DFT results

r2SCAN with semicore states gives an O atom (bonded to 1 In, 1 Ga and 2 Zn at 1.98 to 2.42 Å) in amorphous indium gallium zinc oxide with an atomic ratio of In:Ga:Zn = 1:2:1 (quenched sample no. 3, free of defects) (remark: such values missed their lab check; a learned potential made the glass) a quadrupole coupling C_Q of ¹⁷O of -2.69 MHz. r2SCAN with semicore states gives an O atom (bonded to 3 In at 2.01 to 2.11 Å) in InGaZnO₄ in a low-density amorphous state at 4.75 g/cm³ (quenched sample no. 6, free of defects) (remark: such values missed their lab check; a learned potential made the glass) a quadrupole coupling C_Q of ¹⁷O of 4.93 MHz. DFT (r2SCAN) predicts that an O atom (bonded to 1 In, 1 Ga and 2 Zn at 1.84 to 2.27 Å) in amorphous indium gallium zinc oxide with an atomic ratio of In:Ga:Zn = 2:2:1 (quenched sample no. 4, free of defects) (remark: such values missed their lab check; a learned potential made the glass) has a quadrupole coupling C_Q of ¹⁷O of 2.10 MHz and a field-gradient asymmetry η of 0.45. DFT (r2SCAN) gives an O atom (bonded to 1 In, 1 Ga and 2 Zn; 3.25 Å from the defect) at an O vacancy (charge +2; the missing O was bonded to 1 Ga and 2 Zn; nearest metals Zn at 2.4 Å, Zn at 2.5 Å, Ga at 3.0 Å, Zn at 3.6 Å and Zn at 3.6 Å) in amorphous indium gallium zinc oxide with an atomic ratio of In:Ga:Zn = 1:1:2 (remark: such values missed their lab check; a learned potential made the glass) a quadrupole coupling C_Q of ¹⁷O of -3.09 MHz and a field-gradient asymmetry η of 0.42. LAK on r2SCAN geometries gives an O atom (bonded to 3 In and 1 Zn at 1.95 to 2.29 Å) in amorphous indium gallium zinc oxide with an atomic ratio of In:Ga:Zn = 2:1:2 (quenched sample no. 3, free of defects) (remark: such values missed their lab check; a learned potential made the glass) a quadrupole coupling C_Q of ¹⁷O of -2.26 MHz. DFT (r2SCAN) gives an O atom (bonded to 4 Zn; 2.94 Å from the defect) at an O vacancy (charge +2; the missing O was bonded to 1 In and 3 Zn; nearest metals Zn at 1.9 Å, In at 2.6 Å, Zn at 2.7 Å, Zn at 2.7 Å and Zn at 3.1 Å) in amorphous In-Zn-O with In:Zn = 1:3 (remark: such values missed their lab check; a learned potential made the glass) a quadrupole coupling C_Q of ¹⁷O of -2.16 MHz and a field-gradient asymmetry η of 0.32. LAK on r2SCAN geometries gives an O atom (neighbours Zn at 1.97 Å (which has 3 O), Ga at 1.97 Å (5 O), Zn at 2.03 Å (4 O), In at 2.19 Å (6 O); 2.66 Å from the defect) at an O vacancy holding one H (charge -1; as H on metal; the missing O was bonded to 1 Ga and 2 Zn; nearest metals Zn at 1.6 Å, Zn at 1.7 Å, Zn at 2.1 Å, Zn at 2.2 Å and Zn at 3.3 Å) in amorphous indium gallium zinc oxide with an atomic ratio of In:Ga:Zn = 1:1:4 (remark: such values missed their lab check; a learned potential made the glass; it may ionize in a larger cell; metals trap two of the electrons, and in HSE06 such forms are almost never as stable as charge +1; includes a lasting rearrangement of the glass) a quadrupole coupling C_Q of ¹⁷O of -2.39 MHz and a field-gradient asymmetry η of 0.43. r2SCAN with semicore states gives an O atom (bonded to 1 In and 2 Ga at 1.89 to 2.16 Å) in amorphous In-Ga-Zn oxide (In:Ga:Zn = 1:3:2) (defect-free, quenched sample 1) (remark: such values missed their lab check; a learned potential made the glass) a quadrupole coupling C_Q of ¹⁷O of 4.50 MHz. LAK on r2SCAN geometries gives an O atom (bonded to 1 In, 1 Ga and 2 Zn at 1.85 to 2.43 Å) in amorphous indium gallium zinc oxide with an atomic ratio of In:Ga:Zn = 3:1:2 (quenched sample no. 3, free of defects) (remark: such values missed their lab check; a learned potential made the glass) a quadrupole coupling C_Q of ¹⁷O of -3.64 MHz. DFT (r2SCAN) predicts that an O atom (bonded to 3 In; 3.92 Å from the defect) at interstitial H (charge +1; as a hydroxyl; nearest metals Ga at 2.5 Å, In at 2.5 Å, In at 2.5 Å, Zn at 2.7 Å and In at 3.3 Å) in amorphous indium gallium zinc oxide with an atomic ratio of In:Ga:Zn = 4:1:1 (remark: such values missed their lab check; a learned potential made the glass) has a quadrupole coupling C_Q of ¹⁷O of 5.17 MHz and a field-gradient asymmetry η of 0.54. LAK on r2SCAN geometries gives an O atom (bonded to 4 Zn; 2.74 Å from the defect) at interstitial H (charge -1; as a hydroxyl; nearest metals Zn at 2.3 Å, Zn at 2.3 Å, Zn at 2.6 Å, Zn at 2.7 Å and Zn at 2.9 Å) in amorphous In-Zn oxide (In:Zn = 1:5) (remark: such values missed their lab check; a learned potential made the glass; it may ionize in a larger cell; metals trap two of the electrons, and in HSE06 such forms are almost never as stable as charge +1) a quadrupole coupling C_Q of ¹⁷O of -2.28 MHz. LAK on r2SCAN geometries predicts that an O atom (bonded to 3 In and 1 Ga; 3.83 Å from the defect) at interstitial H (charge -1; as a hydroxyl; nearest metals In at 2.5 Å, In at 2.6 Å, In at 2.8 Å, In at 2.8 Å and Zn at 3.4 Å) in amorphous indium gallium zinc oxide with an atomic ratio of In:Ga:Zn = 10:1:1 (remark: such values missed their lab check; a learned potential made the glass; it may ionize in a larger cell; metals trap two of the electrons, and in HSE06 such forms are almost never as stable as charge +1) has a quadrupole coupling C_Q of ¹⁷O of 2.26 MHz. LAK on r2SCAN geometries predicts that an O atom (bonded to 3 Ga; 2.83 Å from the defect) at an O vacancy holding one H (charge -1; as H on metal; the missing O was bonded to 1 In and 2 Ga; nearest metals Ga at 1.7 Å, In at 1.8 Å, Ga at 2.3 Å, Ga at 3.2 Å and Ga at 3.3 Å) in amorphous indium gallium zinc oxide with an atomic ratio of In:Ga:Zn = 1:4:1 (remark: such values missed their lab check; a learned potential made the glass; metals trap two of the electrons, and in HSE06 such forms are almost never as stable as charge +1) has a quadrupole coupling C_Q of ¹⁷O of 4.75 MHz. DFT (r2SCAN) gives an O atom (bonded to 4 In at 2.10 to 2.31 Å) in amorphous In-Zn-O with In:Zn = 1:1 (quenched sample no. 3, free of defects) (remark: such values missed their lab check; a learned potential made the glass) a quadrupole coupling C_Q of ¹⁷O of 5.70 MHz and a field-gradient asymmetry η of 0.38. LAK on r2SCAN geometries predicts that an O atom (neighbours Ga at 1.90 Å (which has 5 O), In at 2.16 Å (5 O), In at 2.17 Å (6 O); 3.92 Å from the defect) at an O vacancy (charge 0; the missing O was bonded to 1 In and 2 Ga; nearest metals Ga at 1.4 Å, Ga at 1.7 Å, In at 2.3 Å, Ga at 3.5 Å and Zn at 3.6 Å) in amorphous indium gallium zinc oxide with an atomic ratio of In:Ga:Zn = 2:3:1 (remark: such values missed their lab check; a learned potential made the glass; the sign means little, as η is near 1) has a quadrupole coupling C_Q of ¹⁷O of -2.84 MHz and a field-gradient asymmetry η of 0.94. DFT (r2SCAN) predicts that an O atom (bonded to 3 Ga; 3.84 Å from the defect) at an O vacancy holding two H (charge +2; as one H on metal and a hydroxyl; the missing O was bonded to 4 Ga; nearest metals Ga at 1.8 Å, Ga at 2.1 Å, Ga at 2.2 Å, Ga at 2.4 Å and Ga at 3.3 Å) in amorphous-phase Ga₂O₃ (remark: such values missed their lab check; a learned potential made the glass) has a quadrupole coupling C_Q of ¹⁷O of 4.37 MHz and a field-gradient asymmetry η of 0.38.